formula; symmetry; method; result
monoclinic PtRuLa₄; C2/c, monoclinic; DFT-r2SCAN; "absorption cross section per unit volume of a small sphere in water from 400 to 700 nm 16 μm²/μm³; absorption cross section per unit volume of a small sphere in water from 700 to 1350 nm 7.6 μm²/μm³"
orthorhombic Pa₂NHTe₂; Ibam, orthorhombic; DFT-HSE06; computed energy gap 0.4 eV
monoclinic Nb₂Ti₅; C2/c, monoclinic; DFT-r2SCAN; "EFG tensor eigenvalue Vzz for Nb -3.44 ×10²¹ V/m²; η of the EFG at Nb 0.37; unsigned quadrupole coupling constant (QCC) of Nb 26.6 MHz; highest zero-field quadrupole resonance frequency of the Nb nuclei 4.38 MHz"
tetragonal AlGaFe; I4mm, tetragonal; DFT-r2SCAN; "lightness (L*) 76; CIE 1976 a* coordinate 3; color parameter b* -4; CIELAB chroma C* 5"